We ran DFT-HSE06 on the calcium-indium pair (Ca_Ga–In_Ga) in gallium nitride (GaN) (charge +1, spin 1, about Cs symmetry, nucleus: N with 3 Ga at 1.96 to 1.99 Å and 1 Ca at 2.26 Å, with the most spin, mean of 2 alike) and found that its principal ¹⁴N hyperfine value (smallest in size) is -3.99 MHz, its principal ¹⁴N hyperfine value (middle in size) is -4.01 MHz, its principal ¹⁴N hyperfine value (largest in size) is 49.0 MHz and its core-polarization part of the isotropic ¹⁴N hyperfine coupling is -18.0 MHz.

When a B atom (in B2H6; bonded to 3 H, and to O of the surface) of reacted B2H6 (rearranged) on fluorinated monoclinic HfO2(001), with 7.6 bridging F per nm² (coverage 0.95 per nm²) is calculated with r2SCAN ΔSCF on r2SCAN+rVV10 geometries (remark: not checked against measurements; one of several forms of this termination; the surface is metastable, as it has a lower form; other products may be lower), the core-level B 1s binding-energy shift (relative to B bonded to 4 H and B in gaseous B2H6) is -1.46 eV, the initial-state part of the B 1s shift (relative to B bonded to 4 H and B in gaseous B2H6) is 0.14 eV and the final-state (screening) part of the B 1s shift (relative to B bonded to 4 H and B in gaseous B2H6) is -1.60 eV.

We ran DFT-r2SCAN on Pd at the coincidence-site interface formed by joining Mo(110) to Ru(0001) (lowest-energy site, 1 solute per 1.05 nm², 15:16 coincidence of surface cells, 24.7° rotation, Ru strained 3% and 0.9%) (remark: an idealized interface, with no sites tried inside the Ru) and found that its shortest Pd-Ru distance from the solute is 2.58 Å, its shortest Pd-Mo distance from the solute is 2.63 Å, its Bader charge of the Pd solute is -0.77 e and its Voronoi volume of the Pd solute is 16.2 Å³.

We ran DFT-r2SCAN on interstitial fluorine (F_i) in molybdenum phosphide (MoP) in P-6m2, No. 187 (ground-state configuration, F adjacent to 3 Mo and 6 P, for HF reacting to give dissolved F and free H2) (remark: not checked against measurements) and found that its solution energy (without zero-point energy) is 3.41 eV and its solution energy (with zero-point energy) is 3.38 eV.

We ran binary-encounter-Bethe (BEB) theory on G0W0 levels//ωB97X-D3(BJ) on gaseous Me2CO (name: acetone) (remark: not checked against measurements) and found that its electron energy at the peak of the ionization cross section is 82 eV.

When Ar migration by the interstitial mechanism in IrSi in Pnma (on the way Ar takes a site of Si and pushes that atom out, at the highest saddle for diffusion within the (001) plane, Ar next to 3 Ir and 3 Si, host Ir/Si displaced off the lattice sites) is calculated with DFT-r2SCAN (remark: rough, from a coarse k-mesh), the relaxation volume is 29.4 Å³.

When a 6-layer stack of MoS2 in AbA BcB AbA BcB CaC AbA stacking (stacking listed bottom to top, anions in uppercase) is calculated with DFT (LDA) (remark: not checked against measurements), the valence band maximum relative to the vacuum above is -5.534 eV and the conduction band minimum relative to the vacuum above is -4.800 eV.

When the band of the C-H stretch of CH bonded to two C and Ru (4 modes per cell) at the reacting site before the step C5H5* + H* → CpH (earlier: CpH dissociates at a bond to H) on clean Ru(0001) (cell area 1.0 nm²) is calculated with DFT-PBEsol (remark: such values missed their lab check in r2SCAN+rVV10), the harmonic wavenumber (intensity-weighted mean) is 3096 cm-1.

We ran harmonic transition-state theory on optB88-vdW//rev-vdW-DF2 on Ni(CO)4* → Ni(CO)3* + CO* on Si-terminated NiSi2(111) with 15.6 preadsorbed Si atoms/nm² (surface cell area 1.15 nm²) (remark: the same calculation in rev-vdW-DF2 missed its lab check on clean surfaces' barriers) and found that its log10 of the forward rate constant in s⁻¹ (200 °C) is 4.9, its log10 of the forward rate constant in s⁻¹ (300 °C) is 6.0, its log10 of the forward rate constant in s⁻¹ (400 °C) is 6.9, its log10 of the backward rate constant in s⁻¹ (300 °C, per site at unit coverages) is 4.7 and its log10 of the reaction probability per collision from the gas (300 °C) is -6.6.

We ran r2SCAN+rVV10 on the reaction O-H* + SiMe3(NEt2) → O-SiMe3* + HNEt2 (first ligand exchange) on amorphous SiO2 with 4.1 OH/nm² (1.45 nm² surface cell) (remark: this method missed its lab check on barriers; a higher saddle may lie on the way; one patch of a glass that a learned potential made; the reference surface relaxed to a lower form; the saddle covers only a later part of the step; the saddle covers only part of the step) and found that its reverse barrier (from the adsorbed products) is 0.91 eV.

We ran optB86b-vdW on a parallel bilayer of WSi2N4 sliding from AbBcBbA BcCaCcB to AbBcBbA CaAbAaC stacking (under +2% biaxial strain, stacking listed bottom to top, anions in uppercase) (remark: not checked against measurements; this method probably binds layers somewhat too strongly) and found that its interlayer binding energy is 27.31 meV/Å², its sliding barrier is 14.01 meV per unit cell and its sliding barrier per area is 1.839 meV/Å².

We ran LAK ΔSCF on r2SCAN geometries on an O atom (neighbours Ga at 1.84 Å (which has 4 O), Ga at 1.88 Å (4 O), In at 2.15 Å (4 O); 3.6 Å from the defect) at an O vacancy holding one H (charge -1; as H on metal; the missing O was bonded to 1 In and 2 Ga; nearest metals Ga at 1.4 Å, Ga at 1.6 Å, In at 2.4 Å, Ga at 2.8 Å and Ga at 3.4 Å) in amorphous oxide of In and Ga in the atomic ratio 1:5 (remark: not checked against measurements; a learned potential made the glass; metals trap two of the electrons, and in HSE06 such forms are almost never as stable as charge +1; without the cell's charged background, about 0.2 eV higher per unit of positive charge) and found that its core-level O 1s binding-energy shift (relative to its element's mean in the defect-free film) is 0.16 eV.

We ran PBEsol ΔSCF on HSE06+D3(BJ) geometries on an O atom (bonded to 3 Hf at 1.98 to 2.18 Å; 5.1 Å from the defect's centre; 3.3 Å into the amorphous HfO2 from the interface) at a Se vacancy with added 2 F (charge -1; spin moment 1 μB; 1.3 Å into the monolayer WSe2 from the interface) in a stack of 1L WSe2 covered by amorphous HfO2 (remark: atoms' shifts narrowly missed their lab check; one small model of the interface; the mean of any spin-split line) and found that its core-level O 1s binding-energy shift (relative to the mean line inside the amorphous HfO2 without the defect) is -0.13 eV.

We ran r2SCAN+rVV10 on SiHCl3 adsorbed on amorphous Al2O3 with 7.2 F per nm² (coverage 0.90 per nm², intact) (remark: one small patch, and a learned potential made the glass; the surface is metastable, as it has a lower form; at best metastable, as a reacted form is lower in r2SCAN+rVV10) and found that its net Bader charge on the adsorbate is 0.04 e and its vacuum level shift on adsorption is -0.53 eV.

We ran r2SCAN on HSE06 geometries on Pd on Zn's site in wurtzite ZnO in P63mc (charge 0, spin 1, about Cs symmetry, nucleus: O with 3 Zn at 1.93 to 1.97 Å and 1 Pd at 2.13 Å, 2.13 Å from the atom with the most spin, mean of 2 alike) and found that its quadrupole coupling eQVzz/h of ¹⁷O is -0.93 MHz and its net spin on the atom (in its Voronoi cell) is 0.111 electrons.

When the Co impurity on the (100) surface of copper (Cu) in Fm-3m, No. 225 (stepped (9 -1 1) surface without reconstruction, 11.4 Å terraces, steps parallel to [011], one first-layer Cu at the terrace center replaced by Co for every 7.6 Å of step) is calculated with DFT-PBEsol, the height above the unrelaxed terrace is -0.11 Å and the shortest Co-Cu distance is 2.45 Å.

We ran transition-state theory on RPBE//r2SCAN+rVV10 on the ligand transfer F* + HI → I* + HF, which hands I to a top La atom (originally bonded to 9 F) on LaF3(0001) facet (1.33 nm² surface cell) (remark: r2SCAN+rVV10 missed its lab check on barriers; a higher saddle may lie on the way; a lower path may exist; other bonds change too; the saddle may be that of another motion) and found that its log10 of the rate of crossing the barrier in s⁻¹ (from the gas at 1 Torr, per free site, 150 °C) is -2.5, its log10 of the rate of crossing the barrier in s⁻¹ (from the gas at 1 Torr, per free site, 250 °C) is -1.6 and its log10 of the rate of crossing the barrier in s⁻¹ (from the gas at 1 Torr, per free site, 350 °C) is -1.1.

When the vacancy-hydrogen pair (V_C–H_i) in 3C-silicon carbide (3C polytype, charge 0, C2v symmetry, local vibrational mode: the 2nd highest of 2, a bend or wag of H across its bonds to Si and Si) is calculated with DFT-r2SCAN, the share of the mode's kinetic energy (on the defect's H) is 0.89 and the angle of the motion from a ⟨100⟩ direction (for the defect's H) is 3 degrees.

When outward diffusion of H at the W(110) surface (the most weakly bound atom of an adsorbed layer of 15.8 H atoms/nm² (9 per cell), with the others left on the surface, from its most stable site up to 2.15 Å deep to that on the surface) is calculated with BEEF-vdW on rescaled rev-vdW-DF2 geometries (remark: not checked against measurements; metastable, as a structure with another adatom moved lies lower; the saddle leads to a state with another adatom moved; not the effective barrier, as the route passes a lower minimum that would trap the atom), the energy of the saddle point relative to the starting site (without zero-point energy) is 0.10 eV.

We ran PBEsol ΔSCF on r2SCAN+rVV10 geometries on a C atom (bonded to H, C and S, and to Co of the surface; one of 2 alike) of intact adsorbed thiophene on bare Co(0001) (coverage 1.19 per nm²) (remark: not checked against measurements; at best metastable, as a reacted form is lower) and found that its core-level C 1s binding-energy shift (relative to C bonded to H, C and S in gaseous thiophene, after adding the adsorbate-free surface's work function) is -1.09 eV.

When AlH(CH3)Cl adsorbed on Al/Cu-terminated θ-CuAl2(101) is calculated with detailed balance with unit sticking on rev-vdW-DF2 (remark: this method missed its lab check on binding energies), the log10 of the desorption rate constant in s⁻¹ (200 °C) is 2.7, the log10 of the desorption rate constant in s⁻¹ (300 °C) is 5.2 and the log10 of the desorption rate constant in s⁻¹ (400 °C) is 6.9.

When V,N-codoped t-ZrO2 (P42/nmc) with 3.12% V on the cation sublattice and 1.56% N on the anion sublattice (zero external stress, random alloy modelled by one Zr31VO63N SQS) is calculated with DFT-PBEsol (remark: not checked against measurements), the mean optical permittivity is 5.70.

We ran LAK with a full core hole on r2SCAN geometries on an O atom (neighbours Ga at 1.84 Å (which has 4 O), Zn at 1.98 Å (4 O), Zn at 2.04 Å (4 O), Zn at 2.21 Å (4 O)) in amorphous oxide of Ga and Zn in the atomic ratio 1:1 (undefected host, quenched structure no. 1, broadening width 1 eV, energies corrected to reproduce the experimental peak in ZnO) (remark: such values missed their lab check; a learned potential made the glass) and found that its onset of the O K-edge absorption (where the cross-section reaches 0.25 Mb) is 532.47 eV, its centroid of the O K-edge absorption (over 528 to 548 eV) is 538.52 eV, its peak energy of the O K-edge absorption (1st of 2 peaks) is 534.6 eV and its peak energy of the O K-edge absorption (2nd of 2 peaks) is 544.7 eV.

When strontium incorporated on the gallium sublattice (Sr_Ga) in indium gallium zinc oxide (ZnInGaO4) in R3m, No. 160 (ordered host, defect charge -1, defect density 1E20/cm³, carrier scattering of phonons omitted, direction-averaged) is calculated with HSE06 (partly with r2SCAN force constants) + T-matrix and Boltzmann transport (remark: the same calculation in r2SCAN missed its lab check on dopants that give free carriers; the real, disordered material conducts heat much less well), the lattice thermal conductivity at 300 K (with only the defect's mass change) is 24.5 W/(m K).

We ran RPBE ΔSCF on r2SCAN+rVV10 geometries on a Cl atom (bonded to W) of intact adsorbed WOCl4 on bare TiN(100) (coverage 0.86 per nm²) (remark: its lab check passed, but had no case like this; a charge-transfer final state, so the main line may lie higher) and found that its core-level Cl 2p3/2 binding energy (from the Fermi level, calibrated to one measured line) is 197.98 eV.

We ran optB86b-vdW on r2SCAN geometries on gallium incorporated on the nitrogen sublattice (Ga_N) in Ta4N3 in I4/mmm, No. 139 (defect rock-salt structure with ordered vacancies, lowest of the crystallographically distinct sites) (remark: not checked against measurements) and found that its solution energy (against bulk Ga and N2) is 6.58 eV.

When a surface As atom (bonded to 3 Ga, and to Ru of the adsorbate; 0.1 Å below the adsorbate-free surface's top heavy atom) beside intact adsorbed RuO4 on bare GaAs(110) (coverage 0.74 per nm²) is calculated with HSE06 ΔSCF on r2SCAN+rVV10 geometries (remark: its lab check passed, but had no case like this; partly dissociated, with a bond stretched by over 18%; a bond of the surface opens), the core-level As 3d5/2 binding-energy shift (relative to the substrate's own line) is 0.59 eV.

When a normal Si-O bond in the near-interface region of the SiO2/Si(001) stack (0.7 Å into the amorphous SiO2 from interface 1, total charge 0, reaction: Si-O + NH3 → Si-NH2 + H-O) is calculated with RPBE (remark: one path at one site in one model; the bonds that change differ from those named; not checked against measurements), the energy of the initial state relative to the neutral site alone and NH3 in the gas is -0.03 eV and the energy of the final state relative to the neutral site alone and NH3 in the gas is 1.72 eV.

When the gas-phase dissociative ionization e⁻ + Nb(tBu)Cl4 → Nb(tBu)Cl3⁺ + Cl + 2 e⁻ is calculated with ωB97M-V//ωB97X-D3(BJ) (remark: not checked against measurements), the thermochemical threshold energy at 0 K is 9.97 eV.

When yttrium incorporated on the calcium sublattice (Y_Ca) in α-calcium fluoride (total spin moment of 0 μB in the +1 charge state and 1 μB in the 0 charge state) is calculated with HSE06 + one-dimensional multiphonon theory (remark: one charge is never the lowest (negative U); from an extrapolated curve; other routes probably dominate; such values missed their lab check badly, and real capture can be far faster), the direct multiphonon capture cross-section at 300 K (electron capture at charge +1) is 3.3e-15 cm², the direct multiphonon capture cross-section at 150 K (electron capture at charge +1) is 5.3e-16 cm², the direct multiphonon capture cross-section at 450 K (electron capture at charge +1) is 9.1e-15 cm², the direct multiphonon capture coefficient at 300 K (electron capture at charge +1) is 5.1e-08 cm³/s and the activation energy of the capture cross-section near 300 K (electron capture at charge +1) is 0.07 eV.

We ran DFT-HSE06 on titanium incorporated on the aluminum sublattice (Ti_Al) in InAlP2 in P-4m2, No. 115 (Δμ_i = 0 for all elements, relative to the elemental phases) (remark: a hybrid suits this metal reservoir poorly; not checked against measurements) and found that its formation energy with Fermi level in mid gap is 0.39 eV, its most stable charge with Fermi level in mid gap is 0.00 e, its formation energy with Fermi level at valence band top (charge +1) is -0.27 eV, its formation energy with Fermi level at valence band top (charge 0) is 0.39 eV and its formation energy with Fermi level at valence band top (charge -1) is 2.06 eV.

When an N atom (bonded to 5 Ta of the surface) of reacted NO (split into N (on Ta) and O (on Ta)) on bare Ta(110) (coverage 0.81 per nm²) is calculated with RPBE ΔSCF on r2SCAN+rVV10 geometries (remark: other products may be lower), the core-level N 1s binding energy (from the Fermi level, calibrated to one measured line) is 397.20 eV.